Computed values

| Compound | Space group | System | Method | Formation energy [eV/atom] |
|---|---|---|---|---|
| SmRhIn | P-62m | - | DFT (r2SCAN) | -0.8 |
| Hg13In4As12Se36 | C2 | - | r2SCAN+rVV10 | -0.2 |
| KC3ON4H | C2/c | ISPIN = 1 | DFT (r2SCAN) | -0.5 |
| GaSc2Te | Cmcm | - | DFT (r2SCAN) | -1.0 |
| WTb18Pb8I18 | Cm | ISPIN = 1 | r2SCAN+rVV10 | -1.1 |
| Be4Hg15GdAsSe19 | P1 | - | r2SCAN+rVV10 | -0.4 |
| HfBa2O4 | I4/mmm | - | r2SCAN+rVV10 | -3.5 |
| Cu2SrSiS4 | I-42m | - | r2SCAN+rVV10 | -1.0 |